| Compound | Symmetry | System | Theory | Density of states within about 0.4 eV of the Fermi level [states/eV per atom] |
|---|---|---|---|---|
| orthorhombic InCu₁₀La | Pmmm | neutral missing Cu atom (site 4 of 5), 24 atoms per supercell | r2SCAN+SOC | 0.397 |